CsK2TlCl4 (space group P2/m) by B3PW91 -> calculated E$_{gap}$ 5.6 eV
WSe$_{3}$ (tungsten triselenide) (space group Im$\bar{3}$), -1% biaxial strain in the (001) plane by r²SCAN -> minimum optical phonon frequency ω$_{min}$ at the Γ point (imaginary modes negative) 76.26 1/cm
CsBrCl$_{2}$ (cesium dichlorobromide) (space group R$\bar{3}$m) by PET-MAD-S 1.6 (machine-learned potential) -> Hill shear modulus 6.57 GPa, E$_{Hill}$ 16.70 GPa, elastic stiffness c11 23.66 GPa, elastic stiffness c12 9.19 GPa, elastic stiffness c13 2.40 GPa, elastic stiffness c33 33.93 GPa
Zr$_{3}$NbTi$_{4}$Ge$_{4}$ (space group Amm2) by PET-OMat-S (machine-learned potential) -> Hill shear modulus 65.97 GPa, E$_{Hill}$ 169.3 GPa, highest Γ-point phonon frequency of the simulation cell 316.1 1/cm, energy of mixing ΔE$_{mix}$ (reference states: NbTiGe and ZrTiGe, both in space group I4/mmm) -1.006 meV per atom, Poisson's ratio (Voigt–Reuss–Hill average) 0.283, aggregate compressional wave velocity V$_{P}$ 5.742 km/s
HfTiIn (space group P4/nmm) by PET-OMat-S (machine-learned potential) -> elastic stiffness c44 6.99 GPa, Poisson's ratio (Voigt–Reuss–Hill average) 0.387
GaAsSSe$_{3}$ (space group P1), on the lattice of GaPSSe3 by GGA-PBEsol (remark: without LO-TO splitting) -> highest phonon wavenumber at q = 0 (without LO–TO splitting) 379 1/cm
Mg$_{2}$SSe (space group P$\bar{4}$m2) by HSE -> calculated smallest direct gap 1.909 eV
NiCuP$_{2}$ (space group P$\bar{3}$m1) by MS2 -> N(E) within ~0.2 eV of E$_{F}$ 0.306 states/eV per atom, average v$_{F}$ 6.898 10⁵ m/s
Cs$_{2}$SrF$_{4}$ (space group I4/mmm), +0.5% biaxial strain in the (001) plane by r²SCAN -> strain energy E$_{s}$ 0.272 meV per atom, direction-averaged in-plane stress σ$_{ip}$ (positive for tension) 0.359 GPa
NiPdZn$_{2}$As$_{2}$ (space group P$\bar{4}$m2) by HSEsol -> N(E) within ~0.4 eV of E$_{F}$ 0.237 states/eV per atom
Y$_{4}$Hf$_{3}$ZrPb$_{4}$ (space group C2/m) by PET-OMat-S (machine-learned potential) -> bulk modulus K 66 GPa
VNbCN (space group P4/nmm) by MACE-MPA-0 (machine-learned potential) (remark: doubtful: it relaxed to a cell whose proportions differ from the given one's by over 8%) -> elastic stiffness c44 69.90 GPa, Poisson's ratio (Voigt–Reuss–Hill average) 0.309, aggregate compressional wave velocity V$_{P}$ 7.548 km/s, v$_{t}$ (polycrystal) 3.971 km/s, Θ$_{D}$ (elastic) 604.2 K
HfV$_{3}$Ga$_{2}$N$_{2}$ (space group P3m1) by optPBE-vdW -> calculated E$_{gap}$ 0.0 eV
GeSi$_{3}$ (space group P2/m) by GFN1-xTB (tight binding) -> V/N 23 Å3/atom
Cd$_{2}$Hg$_{3}$S$_{3}$Se$_{2}$ (space group Imm2), +2.4% biaxial strain in the (001) plane by r²SCAN -> strain energy E$_{s}$ 3.776 meV per atom, direction-averaged in-plane stress σ$_{ip}$ (positive for tension) 0.917 GPa
CaN$_{2}$Cl$_{2}$ (space group C2/m) by optB86b-vdW -> formation enthalpy -1.6 eV per atom